Formula  System  Theory  Scissile Co–Cl bond distance [angstrom]  Mayer bond order of the Co–Cl bond broken in the reaction  Scissile H–N bond distance [angstrom]  Mayer bond order of the H–N bond broken in the reaction  Separation of the cobalt and nitrogen atoms between which the reaction forms a bond [angstrom]  Mayer bond order of the new Co–N bond made by the reaction
the reactant complex of the gas-phase protolysis Co(tmeda)Cl2 + HN(CH3)2 → Co(N(CH3)2)(tmeda)Cl + HCl  quartet; tmeda: tetramethylethylenediamine  ωB97X-D3(BJ)  2.32  0.71  1.02  0.94  2.18  0.38